Calculated properties

Crystal; System; Theory; Remark; Transition level above valence band of amorphous Al2O3 (+1/-1) [eV]
near-interfacial V_O defect with one H atom added, a-Al₂O₃ on a-SiO₂; within non-crystalline SiO₂, 1.7 Å from interface no. 1; HSE06 hybrid DFT; "one site in one model; this method missed its lab check"; 4.90